Calculations on CoPdAgIn (Pmmm) (on the lattice of PtPdAgIn) with rMS-RPBEl yield a magnetic moment of 0.44 μ_B/atom.
Calculations on ordered Cd₀.₂₅Hg₀.₂₅Zn₀.₅S (P4̄2m) with PET-MAD-S 1.6 (machine-learned potential) yield an E_form of -0.76 eV/atom.